Computed values

| Formula | Space group | Method | Theoretical density [g/cc] | Signed distance to the hull of all other phases (positive above) [meV per atom] | Cohesive energy per atom [eV per atom] | DOS at EF [per eV per atom] |
|---|---|---|---|---|---|---|
| Sn₄Ga₂Mn₆Zr | P6/mmm, #191 | r2SCAN | 7.36 | 50 | 3.52 | 0.56 |